formula & symmetry & case & functional & ionization energy [eV] \\
\hline
tin zirconium sulfide (SnZrS₃) & Pnma, no. 62 & (010) slab, 5.5 Å film & r²SCAN+D3(BJ) & 6.0 \\